Computed values

revTPSS gives tetragonal RbKCdO2 in I4mm, no. 107 (biaxial ε_∥ = -1.5%, (001) plane) a calculated smallest direct gap of 1.750 eV. PBEsol predicts that InAl5P2As4 in P3m1 (-0.5% biaxial strain in the (0001) plane) has a volume of 22.7 Å³ per atom. r²SCAN predicts that Hf8NiPd in P4/mmm (-2% uniaxial strain along [110]) has a volume of 20.0 Å³ per atom. LDA predicts that monoclinic C6H2F4 in P2_1/c, no. 14 has a calculated smallest direct gap of 4.086 eV.